Crystal	Symmetry	Functional	Remark	Mixing energy relative to Al5N3As2 and Ga5N3As2 in the C2 structure [meV per atom]
Al4GaN3As2	P1, no. 1	PBE0	doubtful: it includes the strain energy of another functional's geometry	16.60